{"compound": "gas-phase oxidative-addition pathway from Pt(CH3)2 + SiH2Cl2 to Pt(SiH2Cl)(CH3)2Cl", "method": "transition-state theory with Eckart tunneling on PW6B95-D3(BJ)//ωB97X-D3(BJ)", "remark": "the same calculation in ωB97M-V missed its lab check on rates; overstated, as the saddle lies below the reactants; may be far slower at low pressure", "log10 of the rate constant in cm³ molecule⁻¹ s⁻¹ (100 °C, high-pressure limit)": -9.6, "log10 of the rate constant in cm³ molecule⁻¹ s⁻¹ (200 °C, high-pressure limit)": -9.7, "log10 of the rate constant in cm³ molecule⁻¹ s⁻¹ (300 °C, high-pressure limit)": -10.4, "log10 of the rate constant in cm³ molecule⁻¹ s⁻¹ (400 °C, high-pressure limit)": -11.0}
{"compound": "the gas-phase ligand exchange BBr3 + Si2H6 → BHBr2 + SiH3SiH2Br", "method": "transition-state theory with Eckart tunneling on PW6B95-D3(BJ)//ωB97X-D3(BJ)", "remark": "not checked against measurements", "log10 of the rate constant in cm³ molecule⁻¹ s⁻¹ (100 °C, high-pressure limit)": -24.1, "log10 of the rate constant in cm³ molecule⁻¹ s⁻¹ (200 °C, high-pressure limit)": -22.0, "log10 of the rate constant in cm³ molecule⁻¹ s⁻¹ (300 °C, high-pressure limit)": -20.6, "log10 of the rate constant in cm³ molecule⁻¹ s⁻¹ (400 °C, high-pressure limit)": -19.6}